Calculated properties

At the DFT (PBEsol) level, AlGaNP [Pmn21] shows a mean nearest-neighbour distance of Al of 1.894 angstrom.